TPSS run on WSBr (F-43m), substitutional tellurium on the bromine site (Te_Br), 25% Te-doped finished: calculated gap between the highest occupied and lowest unoccupied levels = 0.000 eV
optB86b-vdW run on BP, substitutional germanium on the boron site (Ge_B) in a sheet, sublattice concentration 1/16 finished: calculated gap between the highest occupied and lowest unoccupied levels = 0.021 eV
PW91 run on InGa6As2Sb5 (R3m), substitutional cadmium on the gallium site (Cd_Ga) (site 6 of 6), 16.7% Cd-doped (remark: doubtful) finished: calculated gap between the highest occupied and lowest unoccupied levels = 0.000 eV
vdW-DF-C09 run on Mo2S3Se (P3m1), substitutional phosphorus on the sulfur site (P_S) (site 1 of 3), 16.7% P-doped finished: calculated gap between the highest occupied and lowest unoccupied levels = 0.000 eV